Computed values

| Compound | Case | Method | r_Ta–Br (bond cleaved in the reaction) [angstrom] | Mayer bond order of the reaction's scissile Ta–Br bond | r_H–O (bond cleaved in the reaction) [angstrom] | Mayer bond order of the reaction's scissile H–O bond | Ta-O internuclear distance for the bond formed in going from reactants to products [angstrom] | Mayer bond order for the tantalum–oxygen bond established in the course of the reaction |
|---|---|---|---|---|---|---|---|---|
| first-order saddle point on the gas-phase protolysis pathway from Ta(OH)2Br3 + H2O to Ta(OH)3Br2 + HBr | singlet path, step 2 of 2 | ωB97X-D3(BJ) | 4.10 | 0.04 | 1.22 | 0.42 | 2.05 | 0.73 |